First-principles data

hybrid DFT (HSE06) gives titanium substituting for magnesium neighboring sodium substituting for magnesium (TiMg–NaMg) in magnesium monoxide (MgO) (#225) (charge -1, spin 1, about C2v symmetry, nucleus: O with 6 Mg at 2.08 to 2.13 Å, 4.72 Å from the atom with the most spin, mean of 4 alike) an isotropic ¹⁷O hyperfine coupling a of -0.28 MHz, an axial ¹⁷O hyperfine coupling b (A∥ = a + 2b) of -0.12 MHz, a quadrupole coupling eQVzz/h of ¹⁷O of 0.23 MHz, a field-gradient asymmetry η of 0.67 and a net spin on the atom (in its Voronoi cell) of 0.001 electrons.
DFT (r2SCAN) predicts that ZnS (F-43m) (in tension along [100], other stresses relaxed) (remark: on a k-mesh that may miss the band edges; past the first instability in r2SCAN) has a calculated band gap (at 47.5% tensile strain) of 0.00 eV, a calculated band gap (at 50% tensile strain) of 0.00 eV, a calculated band gap (at 52.5% tensile strain) of 0.00 eV, a calculated band gap (at 55% tensile strain) of 0.00 eV and a calculated band gap (at 57.5% tensile strain) of 0.00 eV.
r²SCAN on HSE06 geometries predicts that nickel substituting for boron (NiB) in cubic boron nitride (charge -1, spin 1, about Cs symmetry, nucleus: B with 4 N at 1.50 to 1.59 Å, 2.54 Å from the atom with the most spin, mean of 2 alike) (remark: in a test radical the isotropic part was over 25% off the all-electron value) has an isotropic ¹¹B hyperfine coupling a of 3.16 MHz and an axial ¹¹B hyperfine coupling b (A∥ = a + 2b) of 1.17 MHz.
rev-vdW-DF2 gives an ordered monolayer of the carboxylic acid C12H24O3 (R-COOH → RCOO* + ½ H2, R = 11-hydroxyundecyl) on pristine NiAl(110) (remark: not checked against measurements; a small difference, which magnifies errors) a reaction energy per added molecule (on going from 3.46 to 4.33 per nm², negative if favourable) of -2.6 eV.
RPBE//r²SCAN+rVV10 gives initially bare Au(111), after adsorbing 20.6 Cl per nm² (0.87 nm² cell) (remark: a lower structure may exist; a rebuilt layer, which a real surface needn't reach; r2SCAN+rVV10 missed its lab check on level shifts) a work function of 6.56 eV and a change in work function from the unmodified surface of 1.57 eV.
PBEsol + Landauer transport predicts that Mo replacing Al at the Σ = 3 (112)[1-10] symmetrical tilt grain boundary in Cu3Au-type Al3Sc (1.22 solute atoms per nm²) (remark: the same calculation in r2SCAN missed its lab check on pure metals' clean boundaries; may not be converged) has a specific resistance added to the clean boundary's of 0.060 fΩ m², a specific resistance of 1.80 fΩ m², a mean electron reflection probability of 50.3 % and a Landauer conductance per area of 0.2802 ×10¹⁵ S/m².
rev-vdW-DF2 gives Rh_5 on the (101) face of α-cristobalite SiO2, single silanol number 4.9 OH/nm² (lowest form found, unreacted with the surface) (remark: the same calculation in r2SCAN+rVV10 missed its lab check; may include a change of the surface itself; the intact adatom is only metastable; rests on an intact structure that is metastable against reacting with the surface; a cluster changed between flat and heaped in this method) a binding energy per atom against isolated adatoms (positive if bound) of 1.93 eV and an energy to detach one atom as an isolated adatom of 2.68 eV.
r²SCAN on HSE06 geometries predicts that a selenium substitutional (SeC) in carbon (C) (#227) (charge -1, spin 1/2, about Cs symmetry, nucleus: C with 4 C at 1.52 to 1.56 Å, 2.56 Å from the atom with the most spin) (remark: this charge is never the stable one; probably depends on the cell's size; in a test radical the isotropic part was over 25% off the all-electron value) has an isotropic ¹³C hyperfine coupling a of 35.4 MHz and an axial ¹³C hyperfine coupling b (A∥ = a + 2b) of 0.49 MHz.
ωB97M-V/SMD//B3LYP-D4 with no outer waters predicts that the aqueous [Co(C2H2N3)(C2H3N3)(H2O)4]⁺ ion (octahedral, quartet, ligand bound by 2 ring N, protonated at ring N; ligand, in any protonation state: 1,2,4-triazole) has an intrinsic atomic orbital charge on Co of 1.39 e, an intrinsic atomic orbital charge on the C2H3N3 ligand of 0.17 e, an intrinsic atomic orbital charge on the C2H2N3 ligand of -0.76 e, a mean intrinsic atomic orbital charge per water ligand of 0.05 e, an intrinsic atomic orbital charge on the most positive H of 0.431 e and a spin population on Co of 2.78.
DFT (PBEsol) gives a single Hf adatom on Cu(111) (remark: the same calculation in r2SCAN+rVV10 missed its lab check on barriers) a hopping diffusion barrier in the easiest direction of 0.050 eV.
hybrid DFT (HSE06) predicts that an aluminum vacancy neighboring gallium substituting for aluminum (VAl–GaAl) in wurtzite aluminium nitride (charge -2, spin 1/2, about Cs symmetry) has a net spin on all the Al atoms of 0.00 electrons, a net spin on all the Ga atoms of 0.00 electrons and a net spin on all the N atoms of 1.00 electrons.
hybrid DFT (HSE06) gives manganese substituting for aluminum (MnAl) in rhombohedral lanthanum aluminium oxide (#167) (net spin 3 μB at charge +1 and 4 μB at charge 0) (remark: such values missed their lab check) an emission width at 0 K (electron capture at charge +1) of 0.59 eV and an emission width at 0 K (hole capture at charge 0) of 0.54 eV.
HSE06 on r²SCAN geometries predicts that an O atom (bonded to 1 Ga and 2 Zn; 2.56 Å from the defect) at an O vacancy (charge +2; the missing O was bonded to 2 Ga and 1 Zn; nearest metals Zn at 1.5 Å, Ga at 2.1 Å, Ga at 2.9 Å, Zn at 3.1 Å and Ga at 3.3 Å) in gallium zinc oxide (amorphous, 1 Ga per 1 Zn) (remark: such values missed their lab check; a learned potential made the glass; includes a lasting rearrangement of the glass) has a quadrupole coupling C_Q of ¹⁷O of 3.84 MHz.
DFT (r2SCAN) gives nitrogen substituting for selenium neighboring indium substituting for zinc (NSe–InZn) in zinc-blende ZnSe (#216) (charge 0, C3v symmetry, local vibrational mode: the 2nd highest of 2, 2-fold degenerate) an isotope shift of the harmonic wavenumber (¹⁵N in place of ¹⁴N at the defect's N) of -16.0 cm-1.
DFT (r2SCAN) gives an O atom (bonded to 2 In and 1 Ga; to 3 In and 1 Ga without the defect; 3.18 Å from the defect) at interstitial H (charge -1; as a hydroxyl; nearest metals Ga at 2.3 Å, Ga at 2.5 Å, Ga at 2.5 Å, Ga at 2.6 Å and In at 3.0 Å) in indium gallium oxide (amorphous, 1 In per 2 Ga) (remark: not checked against measurements; a learned potential made the glass; metals trap two of the electrons, and in HSE06 such forms are almost never as stable as charge +1; includes a lasting rearrangement of the glass; without the cell's charged background, about 0.2 eV higher per unit of positive charge; with the core hole its sign may differ) an initial-state O 1s binding-energy shift (relative to its element's mean in the defect-free film) of 0.03 eV and an initial-state O 1s binding-energy shift (relative to the same atom without the defect) of 0.03 eV.
ωB97M-V//ωB97X-D3(BJ) gives the gas-phase dissociative ionization e⁻ + Ti(NHtBu)(OMe)3 → Ti(NHtBu)(OMe)2⁺ + OCH3 + 2 e⁻ (remark: not checked against measurements) a thermochemical threshold energy at 0 K of 10.27 eV.